Computed values

Calculations on ClEu$_2$F$_2$H (space group Pmn2$_1$, orthorhombic) with DFT (r2SCAN) yield a total magnetic moment per atom of 2.33 μ_B/atom.
With DFT (PBE), we obtain for GaLiO$_4$Si (space group I$\bar{4}$, tetragonal) a total magnetic moment per atom of 0.00 μ_B/atom.
Calculations on Mn$_2$NiO$_4$ (space group Fdd2, orthorhombic) with DFT (r2SCAN) yield a total magnetic moment per atom of 0.00 μ_B/atom. As measured, Mn2NiO4 (spinel, Fd-3m) has a saturation moment per atom of 0.25 μB.
With DFT (r2SCAN), we obtain for CaCo12B6 (space group R-3m) a total magnetic moment per atom of 0.54 μ_B/atom.
With r2SCAN+rVV10, we obtain for AsMg$_3$Sb (space group P2$_1$/m, monoclinic) a total magnetic moment per atom of 0.00 μ_B/atom.
Calculations on SnBiAsTe (space group R3m) with rev-vdW-DF2 yield a total magnetic moment per atom of 0.00 μ_B/atom.
Calculations on Cl$_9$MnNi$_2$Rb$_3$ (space group P4/mmm, tetragonal) with r2SCAN+U+rVV10 yield a total magnetic moment per atom of 0.00 μ_B/atom.
Calculations on Ba3ClF5 (space group Amm2) with DFT (PBE) yield a total magnetic moment per atom of 0.00 μ_B/atom.
With DFT (r2SCAN), we obtain for B$_2$Ca$_5$Li$_2$N$_6$ (space group P2/m, monoclinic) a total magnetic moment per atom of 0.00 μ_B/atom.
With hybrid DFT (HSE06), we obtain for Li$_3$NaO$_8$S$_2$ (space group R$\bar{3}$m, rhombohedral) a total magnetic moment per atom of 0.00 μ_B/atom.
Calculations on Co$_2$FeSe$_4$ (space group C2/m, monoclinic) with DFT (r2SCAN) yield a total magnetic moment per atom of 0.00 μ_B/atom.
With DFT (PBE), we obtain for HoSbTe (space group P4/nmm, tetragonal) (remark: 4f moments left out) a total magnetic moment per atom of 0.00 μ_B/atom.
With DFT (r2SCAN), we obtain for Li7Pb2 (space group P-3m1) a total magnetic moment per atom of 0.00 μ_B/atom.
With PBE+U, we obtain for Cr$_3$MoO$_8$ (space group Immm, orthorhombic) a total magnetic moment per atom of 0.67 μ_B/atom.
Calculations on C$_{16}$Cl$_6$PtRb$_4$ (space group Cm, monoclinic) with r2SCAN+rVV10 yield a total magnetic moment per atom of 0.00 μ_B/atom.
Calculations on NiPrBaO4 (space group Cmmm, No. 65) with DFT (r2SCAN) (remark: 4f moments left out) yield a total magnetic moment per atom of 0.00 μ_B/atom.
Calculations on AuGeLi$_2$ (space group F$\bar{4}$3m, cubic) with DFT (PBE) yield a total magnetic moment per atom of 0.00 μ_B/atom.
With r2SCAN+U, we obtain for BBa$_3$O$_6$V (space group P2$_1$/c, monoclinic) a total magnetic moment per atom of 0.00 μ_B/atom.
With r2SCAN+rVV10, we obtain for H$_3$O$_5$V$_2$ (space group C2/m, monoclinic) a total magnetic moment per atom of 0.30 μ_B/atom.
Calculations on Ba2BiTe (space group I41/amd) with r2SCAN+rVV10 yield a total magnetic moment per atom of 0.00 μ_B/atom.
Calculations on CsNaO (space group P6$_3$mc, hexagonal) with DFT (PBE) yield a total magnetic moment per atom of 0.00 μ_B/atom.
With DFT (PBEsol), we obtain for CoPTa (space group Pnma, orthorhombic) a total magnetic moment per atom of 0.00 μ_B/atom.
With DFT (r2SCAN), we obtain for FeRbS$_2$ (space group C2/c, monoclinic) a total magnetic moment per atom of 0.00 μ_B/atom.
Calculations on Ni$_3$SiZn$_2$ (space group P$\bar{3}$m1, trigonal) with DFT (r2SCAN) yield a total magnetic moment per atom of 0.00 μ_B/atom.